Simulation summary

r²SCAN+rVV10 with HSE06 band edges gives LiC(101) [Immm]/Sb2Se3(100) [Pnma] a valence offset (film less substrate) of -0.730 eV and a conduction offset (film less substrate) of 2.57 eV. DFT-r2SCAN predicts that TiMo7 (space group P4/mmm) has a net moment of 0.00 μB/atom. DFT-r2SCAN gives Pt on top of InGaP2(110) an interface energy of -1.47 J/m². r²SCAN+rVV10 gives Li(110) [Im-3m]/Fe(110) [Im-3m] a work of separation of 2.21 J/m², a shortest distance across of 2.51 Å and a contact potential of -1.77 eV. r²SCAN+rVV10 predicts that AgYTe2(101) [P-421m]/BAsO4(100) [I-4], lattice match 2 has a work of separation of 0.862 J/m², a shortest distance across of 2.15 Å and an interface dipole of -0.825 eV. r²SCAN+rVV10 with HSE06 band edges predicts that a vertical WSTe/MoS2 heterostructure of monolayers (remark: this method failed a lab check: barrier for holes) has a hole barrier from the lower sheet into the upper of -1.53 eV. r²SCAN+rVV10 gives V(110) on TiO2(101) (rutile structure) (remark: this method failed a lab check: a work of adhesion's change between two substrates) a work of separation of 3.32 J/m², a work of adhesion (at most twice the metal's surface energy) of 3.32 J/m² and a contact angle of 82.3 degrees. r²SCAN+rVV10 predicts that CaCd2Sb2(0001) [P-3m1]/InSb(111)A [F-43m] has a work of separation of 0.844 J/m² and a shortest distance across of 2.78 Å.